K₂Zr(BO₃)₂ [R-3m, no. 166] by r2SCAN meta-GGA → first-neighbor distance r(B–O) 1.38 Å, first-neighbor distance r(Zr–O) 2.09 Å, first-neighbor distance r(K–O) 2.80 Å